Computed values

SiBrN(CH$_3$)$_2$ on the Si-terminated (110) surface of Mo$_5$Si$_3$; rev-vdW-DF2; shortest bond from adsorbate Si to surface Mo: 2.48 Å; longest C-N bond length within the adsorbate: 1.46 Å; N-Si bond length within the adsorbate: 1.73 Å; Si-Br bond length within the adsorbate: 2.31 Å